## AlBa₂N₃Ni (space group Pca2₁)
r²SCAN results
net spin moment: 0.00 μB/atom

## CoHMnO₄ (space group Pm), pair: Co Mn
PET-OMATPES, in a cluster expansion on structures that the potential relaxed and DFT didn't results
disordering temperature T_dis (MLIP-CE): 770 K
proportion of antisites at 1000 K predicted by a cluster expansion of machine learning interatomic potential energies: 24.5 %
E_ord (MLIP-CE): 17 meV per atom

## PdHfO4 (space group P2/m)
r²SCAN results
formation energy per atom: -2.08 eV atom⁻¹

## CoGaS₅Ta (space group P1)
r2SCAN+rVV10 results
net spin moment: 0.00 μB/atom

## As₂NiO₆ (space group P3̄1m)
r2SCAN+U results
theoretical E_g (direct): 3.76 eV

## AsMn₂Ni₂Si (space group P6̄)
r²SCAN results
volume per atom: 12.8 Å³ per atom

## AgAl₃O₅ (space group P2₁/c)
r²SCAN results
formation energy per atom: -2.77 eV atom⁻¹

## NiP₂Zn (space group Cmcm), (041) slab, ISPIN = 1
r²SCAN results
work function Φ: 4.98 eV